Calculated properties

Fe3O4 (I41/amd), Si substituting for Fe (4-fold site), 1 in 12 | DFT (LDA) | density of states within about 0.4 eV of the Fermi level 0.958 states/eV per atom | spin polarisation near the Fermi level -29.88 % | net spin moment of the cell 45.8 μB | largest spin moment on one atom 3.767 μB